At the RPBE level, a (112̄0)-oriented film of AlGaN₂ (thickness ≈ 8 Å, B substituted for the outermost Ga) shows an IP of 5.2 eV.
According to rVV10, a (100)-oriented Cu2Sb-type manganese aluminum germanide surface (3.8 Å thick) has an electronic density of states near the Fermi level (within about 0.2 eV) of 0.852 states/eV per atom, a near-E_F spin polarization of -14.26 % and a largest local magnetic moment (spin contribution) of 2.673 μ_B.